Simulation summary

Task: estimate the HSE06 on r²SCAN geometries result for an In atom (with a share of the trapped electrons; neighbours O at 2.17, 2.19, 2.29 and 2.32 Å; nearest metal Zn at 2.57 Å; 4.3 Å from the defect) at interstitial H (charge -1; as a hydroxyl; nearest metals Zn at 2.3 Å, Ga at 2.3 Å, In at 2.5 Å, Ga at 2.8 Å and Ga at 3.0 Å) in amorphous InGaZnO_x (In/Ga/Zn molar ratio 1/4/1) (remark: such values missed their lab check, which had only other elements; a learned potential made the glass; metals trap two of the electrons, and in HSE06 such forms are almost never as stable as charge +1).
Answer: ¹¹⁵In C_Q 410 MHz and EFG tensor asymmetry 0.34

Task: estimate the HSE06 on r²SCAN geometries result for an In atom (with a share of the trapped electrons; neighbours O at 2.06, 2.20, 2.25, 2.26 and 2.42 Å; nearest metal In at 2.93 Å; 3.33 Å from the defect) at an O vacancy holding one H (charge -1; as H on metal; the missing O was bonded to 2 In and 1 Ga; nearest metals Ga at 1.9 Å, In at 2.3 Å, In at 2.3 Å, In at 3.3 Å and In at 3.5 Å) in amorphous InGaZnO_x (In/Ga/Zn molar ratio 3/2/1) (remark: such values missed their lab check, which had only other elements; a learned potential made the glass; it may ionize in a larger cell; metals trap two of the electrons, and in HSE06 such forms are almost never as stable as charge +1).
Answer: ¹¹⁵In C_Q -185 MHz and EFG tensor asymmetry 0.70

Q: What does LAK on r²SCAN geometries give for an In atom (bonded to 5 O; 3.48 Å from the defect) at interstitial H (charge -1; as H on metal; nearest metals Zn at 1.7 Å, In at 1.9 Å, Zn at 2.2 Å, Zn at 3.3 Å and In at 3.5 Å) in amorphous InGaZnO_x (In/Ga/Zn molar ratio 5/1/6) (remark: such values missed their lab check, which had only other elements; a learned potential made the glass; usually not the lowest form at this charge)?
A: The ¹¹⁵In C_Q is 211 MHz.

Q: What does HSE06 on r²SCAN geometries give for an In atom (bonded to 4 O at 2.04 to 2.10 Å) in amorphous InGaZnO_x (In/Ga/Zn molar ratio 2/1/2) (defect-free, quenched sample 5) (remark: such values missed their lab check, which had only other elements; a learned potential made the glass; the sign means little, as η is near 1)?
A: The ¹¹⁵In C_Q is -165 MHz.

Task: estimate the LAK on r²SCAN geometries result for an In atom (bonded to 5 O; 2.86 Å from the defect) at an O vacancy (charge +2; the missing O was bonded to 2 In and 1 Zn; nearest metals Zn at 2.3 Å, In at 2.5 Å, In at 2.9 Å, Zn at 3.2 Å and In at 3.2 Å) in amorphous In-Zn mixed oxide with a molar In-to-Zn ratio of 5:1 (remark: such values missed their lab check, which had only other elements; a learned potential made the glass).
Answer: ¹¹⁵In C_Q 340 MHz

Task: estimate the r²SCAN result for an In atom (bonded to 6 O; to 5 O without the defect; 3.90 Å from the defect) at an O vacancy with one H 2.5 Å away (charge -1; as H on metal; the missing O was bonded to 4 In; the metals nearest to the vacant site are In at 1.9 Å, In at 2.0 Å, In at 2.0 Å, In at 2.4 Å and In at 3.7 Å) in amorphous InGaZnO_x (In/Ga/Zn molar ratio 4/1/1) (remark: such values missed their lab check, which had only other elements; a learned potential made the glass; the structure isn't a minimum in HSE06; it may ionize in a larger cell; metals trap two of the electrons, and in HSE06 such forms are almost never as stable as charge +1; includes a lasting rearrangement of the glass).
Answer: ¹¹⁵In C_Q -203 MHz and EFG tensor asymmetry 0.49

Task: estimate the r²SCAN result for an In atom (neighbours O at 2.07, 2.09, 2.27 and 2.31 Å; H at 1.80 Å; nearest metal In at 3.09 Å; 1.8 Å from the defect) at interstitial H (charge -1; as H on metal; nearest metals In at 1.8 Å, In at 2.0 Å, Ga at 2.9 Å, In at 3.1 Å and In at 3.3 Å) in amorphous In-Ga mixed oxide with a molar In-to-Ga ratio of 3:1 (remark: such values missed their lab check, which had only other elements; a learned potential made the glass; usually not the lowest form at this charge).
Answer: ¹¹⁵In C_Q -275 MHz and EFG tensor asymmetry 0.71

Task: estimate the LAK on r²SCAN geometries result for an In atom (with a share of the trapped electrons; neighbours O at 2.19 and 2.26 Å; nearest metal Zn at 2.93 Å; 2.32 Å from the defect) at an O vacancy holding one H (charge -1; as H on metal; the missing O was bonded to 1 In and 2 Zn; nearest metals Zn at 1.7 Å, Zn at 1.9 Å, In at 2.3 Å, Ga at 3.3 Å and Ga at 3.7 Å) in amorphous In-Ga-Zn oxide (In:Ga:Zn = 1:2:1) (remark: such values missed their lab check, which had only other elements; a learned potential made the glass; metals trap two of the electrons, and in HSE06 such forms are almost never as stable as charge +1).
Answer: ¹¹⁵In C_Q 339 MHz and EFG tensor asymmetry 0.56